Computed values

CoReO4Br (P63mc) by r2SCAN → volumetric mass density 4.35 g/cm3, decomposition energy ΔEd (compound minus competing phases) 40 meV/atom, cohesive energy per atom 4.98 eV per atom
monoclinic AgCuF4 (P21/c) by r2SCAN → volumetric mass density 5.52 g/cm3, decomposition energy ΔEd (compound minus competing phases) 15 meV/atom, cohesive energy per atom 3.29 eV per atom